Within PBEsol on HSE06 geometries, the mean line of the regular O atoms inside the amorphous Al2O3 in a stack of Al$_{2}$O$_{3}$/SiO$_{2}$ bilayer on (001) silicon (remark: one small model of the interface) is found to have a standard deviation over atoms of the initial-state O 1s shift of 0.40 eV.
Within PBEsol on r²SCAN geometries, the mean line of the regular O atoms 3 to 5.5 Å from the metal in the monoclinic HfO2(001) in a stack of monoclinic HfO$_{2}$(001) film with TaC(001) top and bottom electrodes (remark: one small model of the interface) is found to have a standard deviation over atoms of the initial-state O 1s shift of 0.29 eV.
Within DFT-r2SCAN, the 96 O atoms in amorphous InGaZnO$_{4}$ (a-InGaZnO$_{4}$) (defect-free quenched configuration #8) (remark: not checked against measurements; a learned potential made the glass) is found to have a standard deviation over atoms of the initial-state O 1s shift of 0.37 eV, a lowest initial-state O 1s binding-energy shift (relative to their mean) of -1.04 eV and a highest initial-state O 1s binding-energy shift (relative to their mean) of 0.99 eV.
The 91 O atoms in amorphous In-Ga-Zn-O (In:Ga:Zn = 2:1:2) (defect-free quenched configuration #2) was studied in DFT-r2SCAN (remark: not checked against measurements; a learned potential made the glass), where its standard deviation over atoms of the initial-state O 1s shift equals 0.34 eV, its lowest initial-state O 1s binding-energy shift (relative to their mean) equals -0.89 eV and its highest initial-state O 1s binding-energy shift (relative to their mean) equals 0.90 eV.
The mean line of the regular O atoms inside the orthorhombic Hf0.5Zr0.5O2 in a stack of orthorhombic Hf0.5Zr0.5O2(100) on amorphous SiO2 was studied in PBEsol on HSE06 geometries (remark: one small model of the interface; the alloy is an ordered stand-in), where its standard deviation over atoms of the initial-state O 1s shift equals 0.20 eV.
Within PBEsol on HSE06 geometries, the mean line of the regular O atoms inside the amorphous HfO2 in a stack of HfO$_{2}$/Ge(001) interface (remark: one small model of the interface) is found to have a standard deviation over atoms of the initial-state O 1s shift of 0.22 eV.
Within DFT-r2SCAN, the 96 O atoms in amorphous In-Ga-Zn-O (In:Ga:Zn = 1:3:2) (defect-free quenched configuration #4) (remark: not checked against measurements; a learned potential made the glass) is found to have a standard deviation over atoms of the initial-state O 1s shift of 0.38 eV, a lowest initial-state O 1s binding-energy shift (relative to their mean) of -0.70 eV and a highest initial-state O 1s binding-energy shift (relative to their mean) of 0.98 eV.
The 108 O atoms in amorphous In-Ga oxide (In:Ga = 3:1) (defect-free, quenched sample 3) was studied in DFT-r2SCAN (remark: not checked against measurements; a learned potential made the glass), where its standard deviation over atoms of the initial-state O 1s shift equals 0.33 eV, its lowest initial-state O 1s binding-energy shift (relative to their mean) equals -0.99 eV and its highest initial-state O 1s binding-energy shift (relative to their mean) equals 0.73 eV.
The mean line of the regular O atoms inside the amorphous SiO2 in a stack of SiO2 on diamond(111) was studied in PBEsol on HSE06 geometries (remark: one small model of the interface), where its standard deviation over atoms of the initial-state O 1s shift equals 0.16 eV.
The mean line of the regular O atoms inside the amorphous InGaZnO4 in a stack of a-SiO$_{2}$/a-InGaZnO$_{4}$ stack was studied in PBEsol on HSE06 geometries (remark: one small model of the interface), where its standard deviation over atoms of the initial-state O 1s shift equals 0.29 eV.
The mean line of the regular O atoms inside the amorphous InGaZn4O7 in a stack of amorphous HfO2 on amorphous InGaZn4O7 was studied in PBEsol on HSE06 geometries (remark: one small model of the interface), where its standard deviation over atoms of the initial-state O 1s shift equals 0.29 eV.
Within PBEsol on HSE06 geometries, the mean line of the regular O atoms inside the amorphous InGaZnO4 in a stack of a-Al$_{2}$O$_{3}$/a-InGaZnO$_{4}$ stack (remark: one small model of the interface) is found to have a standard deviation over atoms of the initial-state O 1s shift of 0.34 eV.